Computed values

HSE gives a Pd atom occupying a Ga lattice site in wurtzite gallium mononitride (space group P6₃mc) (charge -1, spin 1, about Cs symmetry, nucleus: Pd with 4 N at 2.14 to 2.16 Å, part of the defect and with the most spin) (remark: transition-metal guests' couplings missed their lab check; the orbital term is left out, and may be large) a principal ¹⁰⁵Pd hyperfine value (smallest in size) of 50.0 MHz, a principal ¹⁰⁵Pd hyperfine value (middle in size) of 82.1 MHz, a principal ¹⁰⁵Pd hyperfine value (largest in size) of 87.7 MHz and a core-polarization part of the isotropic ¹⁰⁵Pd hyperfine coupling of 19.4 MHz.